Crystal, Symmetry, Case, Theory, Remark, E_surf [J m-2]
MoWSi4, P4/mmm, (101) face, r2SCAN meta-GGA, -, 2.31
CsMo3S3, P63/m, (13-40) surface, r2SCAN+rVV10, -, 0.36
In3Ir2RhZr3, P-62m, (20-21) face, r2SCAN meta-GGA, -, 1.65
Ti3Bi3O11, P2/c, (100) face, r2SCAN meta-GGA, -, 0.73
PtSiS, P2_13, (201) face, r2SCAN+rVV10, may be polar, 1.77
silver pertechnetate, I4_1/amd, (301) face, r2SCAN+rVV10, -, 0.33
MnCaSb3, Pbcm, (010) face, r2SCAN meta-GGA, -, 0.58
ZrTe3, Cmcm, (150) surface, r2SCAN+D4, perhaps lowered by a distortion, 0.18
Ru2LiSi, Fm-3m, (110) face, r2SCAN meta-GGA, -, 1.94
SnHgAg2S4, I-42m, (101) face, r2SCAN+rVV10, -, 0.45
BeCu2GeS4, I-42m, (110) face, r2SCAN meta-GGA, -, 0.65
AgMg2InSe4, Cm, (201) surface, r2SCAN+rVV10, -, 0.58